amorphous Al$_2$O$_3$ with 7.2 OH groups/nm², surface O atom (bonded to H and Al, and to Zr of the adsorbate; 0.5 Å below the adsorbate-free surface's top heavy atom) beside reacted ZrCp(NMe2)3 (turned into C11H24N3Zr (with H from the slab, on O)), surface coverage 0.45 nm⁻²
functional: HSE06 ΔSCF on r²SCAN+rVV10 geometries
remark: its lab check passed, but had no case like this; one small patch, and a learned potential made the glass; the surface is metastable, as it has a lower form; other products may be lower
BE(O 1s) relative to E$_{vac}$ of the surface prior to adsorption (single-line experimental calibration): 537.11 eV
O 1s BE shift from the substrate signal: 1.12 eV

gas-phase reaction Ti(CH$_3$)Cl$_3$ + N$_2$H$_4$ → Ti(NH$_2$NH)Cl$_3$ + CH$_4$
functional: ωB97X-D3(BJ)
r_Ti–N (new bond in product 1): 1.83 Å
Mayer bond order (MBO) of the newly formed Ti–N bond in the first product: 1.48
charge on Ti in the first product from Hirshfeld population analysis: 0.42 e
length of the newly formed H–C bond in the second product: 1.10 Å
Mayer bond index for the H-C bond formed in the second product: 1.00

BN (F-43m), Ti on B's site at the perfect screw dislocation, Burgers vector 1/2⟨110⟩, line along ⟨110⟩, lowest core structure found, one defect per 10.2 Å of line
functional: HSE06 on r²SCAN geometries
remark: the same calculation in r2SCAN missed its lab check in Si
defect–dislocation binding energy at E$_F$ = E$_V$ + 1.71 eV, positive for attraction: 2.32 eV
defect–dislocation binding energy at E$_F$ = E$_V$ + 4.51 eV, positive for attraction: 2.62 eV

(101)-oriented alpha-cristobalite SiO$_2$ with 4.9 Q3 Si-OH surface sites per nm², band of the Si-O stretch of OH bonded to Hf and Si (one mode per cell) at the reacting site before the step O-HfCl(OH)2* + H2O → O-Hf(OH)3* + HCl (earlier: HfCl4 binds at O-H and loses Cl as HCl, then H2O replaces the grafted group's Cl with OH, releasing HCl (twice)), cell area 1.6 nm²
functional: PBEsol
remark: such values missed their lab check in r2SCAN+rVV10
vibrational frequency in the harmonic approximation: 815 cm^-1